crystal & symmetry & case & expt. & method & remark & result \\
\hline
B-type gadolinium(III) oxide & - & - & density = 8.298 g/cm³ (monoclinic) & DFT-r2SCAN & - & density 8.32 g/cm³; formation energy with respect to competing phases 21 meV per atom; atomisation energy per atom 7.01 eV/atom \\
BaPtO3 & P63/mmc & - & - & DFT-r2SCAN & - & density 8.25 g/cm³; formation energy with respect to competing phases 43 meV per atom; atomisation energy per atom 4.94 eV/atom \\
O8 W3 Zn2 & P6₃mc, hexagonal & start: r²SCAN & - & G₀W₀@r²SCAN & - & smallest vertical quasi-particle gap at the G₀W₀ level with an r²SCAN reference 3.27 eV; minimum direct gap minus fundamental gap from G0W0 on top of r2SCAN 0.07 eV \\
Ba1 O3 Ta1 & Pm3̄m, cubic & neutral O vacancy (V_O) & - & DFT-r2SCAN & - & change in net magnetic moment per vacancy 0.00 Bohr magnetons \\
(101̄)-oriented Al3 O6 V1 surface & P1̄, triclinic & - & - & r²SCAN+U & - & surface energy per unit area 1.7 J m-2 \\
CuBSeS & Pna21 & - & - & DFT-HSE06 & - & calculated direct gap E_g^dir 3.04 eV; calculated band gap in the presence of spin-orbit coupling 2.76 eV \\
Ag1 Cd11 F1 Te15 Zn4 & Cm, monoclinic & - & - & HSEsol & - & net magnetization 0.0 μB per atom \\
Ge1 K1 O2 Te2 Ti4 & P4/mmm, tetragonal & compare: mixture & - & RPBE & - & volume V from the Hammer–Hansen–Nørskov functional (RPBE) 20.78 Å³/atom; ΔE_f (RPBE) -1.416 eV/atom \\
Co1 Lu6 O24 V5 & F222, orthorhombic & - & - & r²SCAN+U & - & calculated energy gap 0.4 eV \\
Ga1 Lu1 S2 & R3̄m, rhombohedral & - & - & HSE06+D3 & - & volume per atom 23 Å³/atom \\
Ge2 Mg1 Nd2 & P4/mbm, tetragonal & - & - & DFT-r2SCAN & 4f moments left out & net magnetization 0.0 μB per atom \\
Ba3 Ga10 Ni17 & P3̄m1, trigonal & - & - & DFT-r2SCAN & - & shear modulus μ 36 GPa; modulus of elasticity in tension 98 GPa \\